Calculated properties

Task: estimate the DFT (r2SCAN) result for HfZrNi6 [P63/mmc].
Answer: resistivity × MFP, worst axis 47.1 ×10⁻¹⁶ Ω m²

Task: estimate the DFT (r2SCAN) result for dicobalt arsenide (Co2As) [Fm-3m].
Answer: Co 3d PDOS per atom integrated over occupied states 8.0, E_F-referenced center of mass of the occupied Co 3d partial DOS -1.54 eV, As 4s PDOS per atom integrated over occupied states 1.6, E_F-referenced center of mass of the occupied As 4s partial DOS -12.63 eV, As 4p PDOS per atom integrated over occupied states 3.7 and E_F-referenced center of mass of the occupied As 4p partial DOS -5.09 eV